DFT results

[revTPSS] Zn2Sb2O7 (space group C2/m), +2.4% uniaxial deformation along [001], cell otherwise fixed: calculated smallest direct gap = 1.931 eV